Computed values

We ran harmonic transition-state theory on optB88-vdW//rev-vdW-DF2 on the reaction CH2* + O* → CH* + OH* on Ir(100) (remark: the same calculation in rev-vdW-DF2 missed its lab check on barriers) and found that its common logarithm of the rate constant of the back reaction in s⁻¹ per site, at 300 °C and unit coverages is 2.3.
When one Kr atom in amorphous Nb2O5 is calculated with transition-state theory on PBE0-D3(BJ) on r2SCAN+rVV10 geometries (remark: not checked against measurements; a learned potential made the glass; uncertain by an order of magnitude or more; a real film may be far more permeable; in some cells one of the path's saddles is unconfirmed, so the barrier may be too low, or the gas only turns or shifts at the saddle), the log10 of the permeability coefficient in mol/(m·s·Pa) at infinite dilution and 25 °C, median over 5 simulation cells is -66.8, the log10 of the permeability coefficient in mol/(m·s·Pa) at infinite dilution and 200 °C, median over 5 simulation cells is -47.4 and the log10 of the permeability coefficient in mol/(m·s·Pa) at infinite dilution and 400 °C, median over 5 simulation cells is -37.6.
We ran PBEsol on rescaled r2SCAN geometries on a free-standing 2.96 nm thick (101) film of Al3Hf [I4/mmm] (D022 structure, 33 atomic layers, both faces Al-terminated and cut 0.90 Å above the next Al layer, 300 K, current along [010]) (remark: not checked against measurements; partly reconstructed from the ideal cut) and found that its ballistic electrical conductance per unit transverse length is 15.9 G₀/nm, its Sharvin conductance per unit area is 0.417 ×10¹⁵ S/m², its ballistic conductance per area normalized to the bulk value is 0.800 and its σ/σ_bulk in the constant relaxation time approximation with τ = τ_bulk is 0.676.
When the reaction Ga-O-H* + InMe3 → Ga-O-InMe2* + CH4 (next cycle's ligand exchange; following O-H* + GaMe3 → O-GaMe2* + CH4 and then O-GaMe2* + H2O → O-GaMe(OH)* + CH4 and then O-GaMe(OH)* + H2O → O-Ga(OH)2* + CH4; the grafted Ga is bonded to one O and one OH of the surface) on α-cristobalite SiO2(101) with 4.9 single silanols per nm² (1.63 nm² cell) is calculated with HSE06-D3(BJ)//r2SCAN+rVV10 (remark: the reference surface relaxed to a lower form; the starting fragment isn't quite the equation's), the slab ε_LUMO referenced to the vacuum level (after the step, any evolved gas removed) is -1.30 eV.